Compound; Space group; Case; Functional; Result
triclinic YO2; #2; -; r2SCAN; "rms displacement at 298 K (Y, a) 0.069 Å; rms displacement at 298 K (Y, b) 0.069 Å; rms displacement at 298 K (Y, c) 0.073 Å; rms displacement at 298 K (O, a) 0.100 Å; rms displacement at 298 K (O, b) 0.089 Å; rms displacement at 298 K (O, c) 0.105 Å"
GeSi2S6; C2/c; holes; r²SCAN+SOC; "highest power factor over relaxation time (300 K) 6.2 ×10¹⁰ W/(m K² s); highest power factor over relaxation time (600 K) 14 ×10¹⁰ W/(m K² s); highest power factor over relaxation time (900 K) 17 ×10¹⁰ W/(m K² s)"